{"compound": "Mg₂YAg", "space_group": "F4̄3m", "method": "OFR2", "DOS near EF (about ±0.2 eV) [states/eV per atom]": 0.590, "mean Fermi velocity ⟨vF⟩ [10⁵ m/s]": 4.395}
{"compound": "Hf₄AlP", "space_group": "P4/mcc", "system": "(101) surface plane, 6.1 Å thick", "method": "DFT-PBEsol", "DOS near EF (about ±0.2 eV) [states/eV per atom]": 0.978}
{"compound": "NbIr", "system": "thin film exposing the (101) face, around 9 angstroms thick, outermost niobium swapped out for manganese", "method": "DFT (r2SCAN)", "DOS near EF (about ±0.2 eV) [states/eV per atom]": 0.781, "DOS spin polarization near EF [%]": -6.73, "maximum local spin moment [μB]": 3.941}
{"compound": "CrCo5Al4", "space_group": "P4/mmm", "method": "DFT-PBEsol", "DOS near EF (about ±0.2 eV) [states/eV per atom]": 0.595, "DOS spin polarization near EF [%]": 64.13, "maximum local spin moment [μB]": 1.401}
{"compound": "NbMoSi", "space_group": "Pnma", "system": "(001) surface, 12.0 Å film", "method": "DFT (r2SCAN)", "DOS near EF (about ±0.2 eV) [states/eV per atom]": 0.752}
{"compound": "YbPb", "space_group": "P4/mmm", "system": "(101) surface plane, 11.0 Å thick", "method": "hybrid DFT (HSE06)", "DOS near EF (about ±0.2 eV) [states/eV per atom]": 0.456}
{"compound": "Sc₄Ag₂CuAl", "space_group": "R3̄m", "system": "(112̄0) surface plane, 9.5 Å thick", "method": "hybrid DFT (HSE06)", "DOS near EF (about ±0.2 eV) [states/eV per atom]": 0.531}
{"compound": "CaMn₄Ge₆", "space_group": "I4̄2m", "system": "(001) surface plane, 4.4 Å thick", "method": "HSEsol", "DOS near EF (about ±0.2 eV) [states/eV per atom]": 0.311, "DOS spin polarization near EF [%]": -24.75, "maximum local spin moment [μB]": 3.730}
{"compound": "AgSn4Se5", "space_group": "I4/m", "system": "(110) surface, 6.5 Å film", "method": "BEEF-vdW", "DOS near EF (about ±0.2 eV) [states/eV per atom]": 0.400}
{"compound": "Ni₂Sn₃", "system": "thin film exposing the (0001) face, around 11 angstroms thick, outermost nickel swapped out for gold", "method": "DFT-PBEsol", "DOS near EF (about ±0.2 eV) [states/eV per atom]": 0.595}
{"compound": "ZrCuGa", "space_group": "F-43m", "system": "(110) surface, 10.5 Å film", "method": "hybrid DFT (HSE06)", "DOS near EF (about ±0.2 eV) [states/eV per atom]": 0.352}
{"compound": "AgSn₂Se₃", "space_group": "Immm", "system": "(010) surface plane, 11.4 Å thick", "method": "DFT (LDA)", "DOS near EF (about ±0.2 eV) [states/eV per atom]": 0.336}